DFT results

PBEsol gives the (11-20) facet of SrCaNF (space group R3m) (7.2 Å thin film) an electron affinity of 1.8 eV.

r2SCAN+rVV10 predicts that Sb_As (site 3 of 3) in Y2CoNi3As4 (space group C222) (1 of 12 replaced) has an electronic density of states near the Fermi level (within about 0.4 eV) of 0.333 states/eV per atom, a spin polarisation near the Fermi level of 2.75 %, a total magnetization of the cell of 4.536 Bohr magnetons and a largest atomic spin magnetic moment of 1.406 Bohr magnetons.

r2SCAN+D3(BJ)-ATM predicts that the (110) facet of NbRuCu (space group I4mm) (11.4 Å thin film) has a surface energy of 2.4 J/m².

PBEsol+DMFT predicts that the (100) surface of SrPdMnGe2 (space group I-4m2) (4.3 Å film) has a max. long-lived d moment (PM state) of 3.614 Bohr magnetons and a max. instantaneous d moment of 3.732 Bohr magnetons.

r²SCAN gives Au_Ag (site 1 of 2) in PtAg3 (space group I4/mmm) (1 of 24 replaced) a length of lattice vector a of 4.075 Å, a c of 8.018 Å, a mean dopant–neighbour distance over the 12 closest atoms of 2.868 Å and a relative change in volume per atom of 0.055 %.

SevenNet-0 (machine-learned potential) predicts that the (100) facet of Zr4RhGe (space group I422) (9.8 Å thin film) has a surface energy of 1.9 J/m².

r2SCAN+rVV10 gives the (101) facet of Y6In3O2 (space group I4/mmm) (9.1 Å thin film) an electronic density of states near the Fermi level (within about 0.2 eV) of 0.692 states/eV per atom.

BEEF-vdW predicts that V_Ta⁰ in Ta2WGe3Si3 (space group C2) (27-site supercell) has an electronic density of states near the Fermi level (within about 0.4 eV) of 0.306 states/eV per atom.

r²SCAN predicts that V_Te⁰ (8-fold site) in Y7Au2Te2 (space group Imm2) (33-site supercell) has an electronic density of states near the Fermi level (within about 0.4 eV) of 0.895 states/eV per atom.

HSE06 predicts that the (10-10) facet of Zr3FeAl3Si2 (space group P-62m) (5.7 Å thin film) has an electronic density of states near the Fermi level (within about 0.2 eV) of 0.474 states/eV per atom.

PBEsol+D3(BJ) gives CsHg2TlTe4 (space group I222) (remark: doubtful: it relaxed to a cell whose proportions differ from the given one's by over 8%) an onset of the high-absorption region (α ≥ 10/μm) of 1.418 eV, a R(589 nm) of 40.87 %, a refractive index at a wavelength of 589 nm of 4.071, an absorption index k at 589 nm of 1.350, a refractive index at a wavelength of 193 nm of 1.305 and an absorption index k at 193 nm of 1.825.

PBEsol gives B_i⁰ in TiAg2Cu3Al4 (space group Cm) (30-site supercell) an electronic density of states near the Fermi level (within about 0.4 eV) of 0.472 states/eV per atom.

HSE06 predicts that the (11-20) facet of BaCuBi (space group P-6m2) (4.6 Å thin film) (remark: doubtful: it includes the strain energy of another functional's geometry) has a surface energy of 0.6 J/m².

PBEsol predicts that Sc6In2O (space group Fm-3m) has an average volume per atom of 19 Å^3/atom.

r²SCAN predicts that V_Ga⁰ (site 2 of 5) in ordered Ga0.625Al0.375P0.625As0.375 (space group P1) (32-site supercell) (remark: doubtful: the moment doesn't fit the electron count, so bands are partly filled on this k-mesh) has a computed energy gap between occupied and unoccupied states of 0.000 eV.

HSE06 gives V_S⁰ (6-fold site) in NaCdSbS3 (space group C2/c) (24-site supercell) a computed largest energy gap near the Fermi level of 1.288 eV and a computed energy gap between occupied and unoccupied states of 1.288 eV.

r²SCAN predicts that V_Mo⁰ (site 2 of 7) in ordered W0.1875Mo0.8125 (space group Amm2) (32-site supercell) (remark: doubtful) has an electronic density of states near the Fermi level (within about 0.4 eV) of 0.549 states/eV per atom.

r²SCAN predicts that Fe_Mn in TiMn2 (space group Fd-3m) (1 of 16 replaced) (remark: doubtful) has an electronic density of states near the Fermi level (within about 0.4 eV) of 0.716 states/eV per atom, a spin polarisation near the Fermi level of -0.78 %, a total magnetization of the cell of 17.27 Bohr magnetons and a largest atomic spin magnetic moment of 2.784 Bohr magnetons.

LDA gives v_V⁰ in Zr2VCo3 (space group R-3m) (24-atom cell, chemical potentials of the pure elements) (remark: doubtful: it includes the strain energy of another functional's geometry) a ΔE_f of 2.5 eV.

PBEsol predicts that WS2O (space group P6/mmm) (remark: doubtful: the cell and its end members may not have kept one structure) has a formation energy referenced to the P6/mmm phases of WO3 and WS3 of 1.515 meV/atom.

rVV10 predicts that an atomically thin sheet of ordered Hf0.6Zr0.4S1.6Te0.4 (space group Cm) (1-layer) has an electronic density of states near the Fermi level (within about 0.2 eV) of 0.157 states/eV per atom.

MS-B86bl gives VGa2Al8 (space group P-1) an electronic density of states near the Fermi level (within about 0.4 eV) of 0.419 states/eV per atom.

PBEsol predicts that YbNi4Cd (space group F-43m) has a spin polarisation near the Fermi level of -19.23 % and a largest atomic spin magnetic moment of 0.206 Bohr magnetons.

MVS gives Cd substituting for Ta in M-type LuTaO4 (space group C2/c) (12.5% Cd) a total magnetization of the cell of 2.992 Bohr magnetons and a largest atomic spin magnetic moment of 0.664 Bohr magnetons.

r²SCAN gives Ti3Sn5O16 (space group C2) a formation energy referenced to the Pbcn phases of TiO2 and SnO2 of 15.59 meV/atom.

TASK gives the (001) facet of MgAgCu (space group P4/nmm) (10.0 Å thin film) an electronic density of states near the Fermi level (within about 0.2 eV) of 0.305 states/eV per atom.

LDA gives Sr2Pd (space group Pnma) an electronic density of states near the Fermi level (within about 0.4 eV) of 0.516 states/eV per atom.

HSE06 gives the (001) facet of BaAuGa2 (space group Cmcm) (7.2 Å thin film) an electronic density of states near the Fermi level (within about 0.2 eV) of 0.399 states/eV per atom.

PET-MAD-S 1.6 (machine-learned potential) predicts that Ba2N2F (space group C2/c) has a K_0 of 28 GPa.

HSE06 predicts that a (10-10) thin film of Hf3RhCo2Al3 (thickness t ≈ 12 Å (ordered-cell indices), Nb substitution at the outermost Hf sites) has a work function of 4.3 eV.

r²SCAN gives the (100) facet of Ti2IrGe2 (space group P4/mnc) (12.8 Å thin film) a work function of 4.0 eV.

r²SCAN gives ZrMnIn3 (space group P2/m) (remark: not the ground state) an average volume per atom of 21 Å^3/atom.